First-principles data

Formula  Space group  System  Theory  Remark  Result  expt.
TaCrAlC  P3̄m1  pressure: 15 GPa  DFT (PBEsol)  -  volume per atom 11.7 Å³ per atom  -
Ir₇Ni  C2/m  -  DFT (PBEsol)  -  volume per atom 13.7 Å³ per atom  -
V₃Mn₃Sn₂  Amm2  -  DFT (PBEsol)  -  unit-cell edge length a 4.354 Å; b lattice parameter 5.530 Å; unit-cell parameter c 9.412 Å; crystallographic density D_x 8.135 g/cm³; mean nearest-neighbour distance 2.430 Å; shortest Mn nearest-neighbour distance 2.320 Å  -
KAlRu₂O₆  Imm2  biaxially strained by -1% in the (001) plane  r²SCAN+rVV10  doubtful: the average over energy may be far from the value at the Fermi level itself, and can even change the other way  DOS within ~0.2 eV of E_F 0.580 states/eV per atom  -
wurtzite cuprous chloride  P6₃mc  +1.6% [11̄00] uniaxial strain, lateral dimensions fixed  DFT (PBE)  -  calculated E_g 0.53 eV  unstrained CuCl (F-43m): band gap = 3.5 eV (direct, approximate)
Tl₃AsS₃  R3m  shear strain of +2.25% between the [0001] and [112̄0] directions  PET-OMAD-S (machine-learned potential)  -  strain energy per atom 0.296 meV per atom; shear stress component 0.167 GPa  -
IrCS4  P21/c  +1.5% uniaxial strain along [100], other dimensions held  DFT (PBEsol)  -  calculated E_g 0.00 eV  -
SnMgO₂  -  two-dimensional (2D) nanosheet, +1% equibiaxial in-plane strain  PET-MAD-S 1.6 (machine-learned potential)  -  strain energy per atom 0.972 meV per atom; average in-plane stress (tensile positive) 1.117 N/m  -
molybdenum ditelluride  -  two-dimensional (2D) nanosheet  MS2  -  IP 5.01 eV  -
NaAlSi  P4/nmm  biaxially strained by +2.25% in the (001) plane  PET-OMat-S (machine-learned potential)  without LO-TO splitting  top zone-centre optical mode 367 cm-1  -
SiSn  Cm  -0.75% uniaxial strain parallel to [010]  DFT (PBE)  -  DOS within ~0.2 eV of E_F 0.070 states/eV per atom; strain energy per atom 0.516 meV per atom; tension-positive uniaxial stress -0.696 GPa  -
HfNb₂TiO₈  Cmm2  biaxially strained by +1.5% in the (010) plane  DFT (PBEsol)  -  volume per atom 11.9 Å³ per atom  -
Li₂HOI  Pnma  shear strain of +5.4% between the [100] and [010] directions  DFT (PBE)  -  mean nearest-neighbour distance 1.710 Å  -
CsW₃O₉  P6/mmm  +1% uniaxial strain parallel to [0001]  SevenNet-l3i5 (machine-learned potential)  -  strain energy per atom 2.066 meV per atom; tension-positive uniaxial stress 4.431 GPa  -
germanium monotelluride  -  two-dimensional (2D) nanosheet  PET-OMAD-S (machine-learned potential)  without LO-TO splitting  top zone-centre optical mode 184 cm-1  -
Ca₂Sn₂Se₃Te₃  Cm  -  DFT (PBE)  -  volume per atom 32.1 Å³ per atom  -
Co2GeS2Se  P21  +2.4% biaxial strain in the (010) plane  DFT (PBEsol)  -  strain energy per atom 17.22 meV per atom; half-trace of the in-plane stress tensor (compression negative) 7.967 GPa  -
TaNb₂P₃  P6̄m2  -  r2SCAN meta-GGA  -  volume per atom 15.9 Å³ per atom  -
InAlAsSb  Pmm2  -  DFT (PBEsol)  -  softest optical mode frequency at q = 0 (negative if unstable) 53.94 cm-1  -
Fe₄Co₂PtNi  C2/m  -  DFT (PBE)  -  magnetic moment per atom 1.85 μB/atom  -
SnCdO2  P4mm  -  PBE+D3(BJ)  -  calculated E_g 0.48 eV  -
AlB2-type titanium diboride  P6/mmm  pressure: 4 GPa  DFT (PBE)  -  DOS within ~0.2 eV of E_F 0.129 states/eV per atom  -
molybdenum(IV) sulfide  -  two-dimensional (2D) nanosheet, +2.4% equibiaxial in-plane strain  DFT (PBE)  without LO-TO splitting  top zone-centre optical mode 447 cm-1  -
LaLuF₆  P2/m  -  HSE06 hybrid DFT  -  calculated E_g 9.16 eV  -